Simulation summary

InAlBP3 in Pmn21, (100) surface, 11.1 Å film by HSE => mean distance to the nearest neighbour 2.183 Å, distance between the film's outermost nuclei 10.18 Å, shortest distance between two atoms 1.921 Å